Computed values

## tetragonal Hf2O6PbSr (P4/mmm)
GGA-PBEsol results
volume per atom: 14 Å3/atom